Pt3Se2Te4 (Cm)
functional: PBE
density of states within about 0.2 eV of the Fermi level: 0.337 states/eV per atom

orthorhombic ordered Ge0.5Si0.5O2(100) surface (Cmmm, orthorhombic), 12.1 Å thin film
functional: PBE+D3(BJ)
computed band gap: 2.63 eV

rhombohedral ordered Sc0.5In0.5N (R-3m, rhombohedral)
functional: mBJ
computed widest gap near the Fermi level: 2.798 eV
computed gap between filled and empty levels: 2.798 eV

Ge4 H1, freestanding sheet, outermost H replaced by Cl
functional: optB88-vdW
work function: 5.89 eV